Simulation summary

The (110) surface of HgBiSb [C2/m] was studied in r²SCAN+rVV10, where its surface energy equals 0.37 J/m².

CuZnW2O8 [P1] was studied in r²SCAN+U (remark: not an altermagnet), where its spin polarisation of a current along its best direction equals 0.00 %, its largest altermagnetic splitting equals 0.00 eV and its mean altermagnetic splitting equals 0.000 eV.

CrGeO4 [I41md] (double counting: following, kelvin: 300) was studied in PBEsol+DMFT at 300 K, paramagnetic, where its paramagnet's gap by DMFT equals 0.0 eV, its paramagnet's largest lasting local moment along one axis by DMFT equals 2.00 μB and its largest instantaneous local moment along one axis by DMFT equals 2.36 μB.

Within r²SCAN+rVV10, PbS [Cmcm] is found to have a density of 7.68 g/cm³, an energy above competing phases of 21 meV/atom and a cohesive energy of 3.72 eV/atom. Experimentally, PbS (NaCl type, Fm-3m) has a cohesive energy of 135.9 kcal/mol, or 2.947 eV per atom. Experimentally, PbS (rock salt, Fm-3m) has a density of 7.6 g/cm³ (300 K).